formula & space group & case & theory & remark & result \\
\hline
beryllium mercury zinc telluride (BeHgZn2Te4) & R3m, no. 160 & - & r²SCAN & - & enthalpy of formation -0.4 eV per atom \\
Cu2STe & R3m, no. 160 & pressurized to 3 GPa & r²SCAN & - & relative volume change -3.840 % \\
Zr2NiGeSi & C2/m, no. 12 & (001) biaxial strain, ε = +2.4% & r²SCAN & - & distance from nickel to the furthest atom in its first coordination sphere 2.465 Å; strain perpendicular to the (001) plane -1.979 % \\
Ni6SiSb & P4/mmm & - & MACE-MPA-0 (machine-learned potential) & - & Voigt–Reuss–Hill shear modulus 75.99 GPa; modulus of elasticity (Hill average) 200.1 GPa; c11 255.6 GPa; c12 145.1 GPa; c13 145.0 GPa; c33 256.9 GPa \\
Ag4Cl2IBr & I-4, no. 82 & - & AM05 & doubtful: it includes the strain energy of another functional's geometry & enthalpy of formation -0.3 eV per atom \\
C28H24N2O4S4 & P-1, no. 2 & pressurized to 2 GPa & HSEsol & - & electron band mass 1.57 m0 \\
Pb4BiSbBr2 & Imma, no. 74 & - & r²SCAN & - & volume 34 Å³ per atom \\
B11 TiAg & - & under uniaxial strain of -1.6% in the [110] direction & PBEsol+DMFT & - & maximum long-time d-shell magnetic moment in the paramagnetic phase 0.082 μB; largest instantaneous d-electron local moment 1.673 μB; quasiparticle mass enhancement 1.134 \\
Sc-Pt-Ni-Sn compound Sc4PtNi2Sn & R-3m, no. 166 & at the lattice parameters of Sc4PtNi2Ga & GGA-PBEsol & - & c33 218.9 GPa; c44 35.14 GPa; Poisson's ratio (Voigt–Reuss–Hill average) 0.373; aggregate compressional wave velocity V_P 5.030 km s⁻¹; transverse wave speed c_T in a polycrystalline solid 2.264 km s⁻¹; Debye temperature from elastic wave velocities 298.2 K \\
SrS3 & Aea2 & -1.2% biaxial strain in the (001) plane & B3LYP & - & calculated E_gap 2.6 eV \\
Sr2TiBiO6 & R-3 & - & HSE & - & average DOS within approximately ±0.2 eV of the Fermi level 0.183 states/eV per atom \\
Rb3SbF6 & R3, no. 146 & - & r²SCAN & - & enthalpy of formation -2.8 eV per atom \\
Ca3MgAl16 & Pm & - & GGA-PBEsol & - & average distance from the Al site to the atoms in its nearest-neighbour shell 2.745 Å \\
LuOH & R-3m, no. 166 & - & r²SCAN & - & c13 79.57 GPa; c33 207.6 GPa; c44 64.21 GPa; Poisson's ratio (Voigt–Reuss–Hill average) 0.301; aggregate compressional wave velocity V_P 4.857 km s⁻¹; transverse wave speed c_T in a polycrystalline solid 2.590 km s⁻¹ \\
Co-In-Ag-Au compound Co2InAg3Au4 & Amm2, no. 38 & - & PBEsol+DMFT & not the ground state & calculated E_gap 0.0 eV \\
BaMg2Si2O7 & C2/c, no. 15 & under uniaxial strain of -1% in the [100] direction & HSE & - & calculated E_gap 6.5 eV \\